Within DFT (r2SCAN), RuTa on amorphous HfSiO4 (remark: a learned potential made the glass; this method failed a lab check: effective work function on HfO₂) is found to have a Φm,eff of 4.27 eV.
Within r2SCAN+rVV10, V(110) on Nb2C(0001) (anti-CdI2 structure) is found to have a work of separation of 5.13 J m⁻², a min(W_sep, 2γ_metal) of 5.13 J m⁻², a contact angle (CA) of 40.9 degrees and an equilibrium interface separation deq of 2.39 angstrom.
cubic C(110) with an AlNbO₄(001) overlayer was studied in r2SCAN+rVV10, where its shortest interatomic distance across the interface equals 1.44 angstrom.
the HfO₂–BaPt interface was studied in DFT (r2SCAN) (remark: a learned potential made the glass), where its electrode work function (WF) after interface cleavage equals 2.30 eV and its unrelaxed work of separation equals 1.87 J m⁻².
Within r2SCAN+rVV10, P63/mmc Hf(10-10) on F-43m BAs(110) is found to have a shortest interatomic distance across the interface of 2.32 angstrom and an interfacial dipole shift of -0.738 eV.
Within r2SCAN+rVV10 with HSE06 band edges, Fm-3m CsF(110) on P63/m Ba4Ta2O9(10-10) is found to have a valence-band edge of the film above that of the substrate of -2.82 eV and a conduction-band edge of the film above that of the substrate of -1.07 eV.
Within r2SCAN+rVV10 with HSE06 band edges, the CaSnF₆(01-12)/cubic ZnS(110) heterointerface is found to have a valence-band edge of the film above that of the substrate of -4.79 eV and a conduction-band edge of the film above that of the substrate of -0.221 eV.
RbHoSe₂(10-14) with a CdCl₂(0001) overlayer was studied in r2SCAN+rVV10, where its work of separation equals 0.208 J m⁻², its shortest interatomic distance across the interface equals 3.32 angstrom and its interfacial dipole shift equals -0.0602 eV.
Within r2SCAN+rVV10, V(100) with a BaNbO₃(100) overlayer is found to have a work of separation of 4.63 J m⁻², a shortest interatomic distance across the interface of 1.94 angstrom and a work function of the film minus that of the substrate of -1.13 eV.
Within r2SCAN+rVV10 with HSE06 band edges, Fm-3m CdF2(110) on R-3 Y6WO12(01-12) is found to have a valence-band edge of the film above that of the substrate of -1.71 eV and a conduction-band edge of the film above that of the substrate of -0.906 eV.
Within r2SCAN+rVV10, CaO(100) with a RuO₂(100) overlayer (remark: this method failed a lab check: work of separation) is found to have a work of separation of 0.555 J m⁻².
Within r2SCAN+rVV10 with HSE06 band edges, the BaZrO₃(110)/ZnTe(110) heterointerface is found to have a valence-band edge of the film above that of the substrate of -3.23 eV and a conduction-band edge of the film above that of the substrate of -0.583 eV.